DFT results

zinc beryllium selenide Zn₃BeSe₄ in I4̄2m
functional: r²SCAN
average Bader charge of Zn: 0.83 e
average Bader charge of Be: 1.64 e
average Bader charge of Se: -1.03 e